{"formula": "diamond-cubic Ge", "sg": "Fd-3m", "case": "complex of a carbon substitutional and an indium substitutional, at the measured lattice, charge -1, C3v symmetry", "xc": "DFT-HSE06", "⟨d(C–Ge)⟩ (defect C, 3 neighbors, 64-site cell, 1 k-point) [angstrom]": 2.055}